DFT results

RPBE//rev-vdW-DF2 gives an adlayer of Cp on Al/Cu-terminated θ-CuAl2(101) (1.41 nm² of surface per periodic cell) (remark: not checked against measurements) a ΔE$_f$ per adsorbate at 0.7 nm^-2 vs. CH$_4$(g) and H$_2$(g), mean of 6.59 eV, a ΔE$_f$ per adsorbate at 1.4 nm^-2 vs. CH$_4$(g) and H$_2$(g), mean of 6.67 eV, a ΔE$_f$ per adsorbate at 2.1 nm^-2 vs. CH$_4$(g) and H$_2$(g), mean of 6.77 eV, a ΔE$_f$ per adsorbate at 2.8 nm^-2 vs. CH$_4$(g) and H$_2$(g), mean of 6.83 eV, a ΔE$_f$ per adsorbate at 3.6 nm^-2 vs. CH$_4$(g) and H$_2$(g), mean of 6.99 eV and a ΔE$_f$ per adsorbate at 4.3 nm^-2 vs. CH$_4$(g) and H$_2$(g), mean of 7.12 eV.